{"formula": "m-hafnium oxide", "case": "silver-for-hafnium substitution (Ag_Hf), charge 0, spin 1/2, about C1 symmetry, nucleus: Hf with 7 O at 2.04 to 2.25 Å, 3.48 Å from the atom with the most spin", "xc": "HSE", "remark": "the isotropic part lacks core polarization", "¹⁷⁷Hf HFC principal value A_ii (lowest in magnitude) [MHz]": -4.81, "¹⁷⁷Hf HFC principal value A_ii (second largest in magnitude) [MHz]": -5.70, "¹⁷⁷Hf principal hyperfine coupling constant (largest in magnitude) [MHz]": -5.97}